DFT results

OH adsorbed on hydroxylated α-Al2O3(1-102), with 4.1 terminal OH and 4.1 bridging OH per nm² (coverage 0.82 per nm², intact) was studied in r2SCAN+rVV10 (remark: a bond of the surface opens), where its shortest O-Al bond length between adsorbate and surface equals 1.78 Å, its O-H(surf)···O hydrogen bond length (shortest, H···O) equals 1.40 Å and its largest change in O-H bond length on adsorption equals -0.003 Å. dmap adsorbed on Al-terminated NiAl(100) (dmap: 1-dimethylamino-2-propoxide) was studied in rev-vdW-DF2, where its minimum adsorbate–surface O–Al distance equals 1.92 Å, its minimum adsorbate–surface N–Al distance equals 2.23 Å, its length of the C–C bond in the adsorbed state equals 1.52 Å, its C–O bond distance in the adsorbate equals 1.44 Å and its longest carbon-nitrogen bond length in the adsorbate equals 1.50 Å.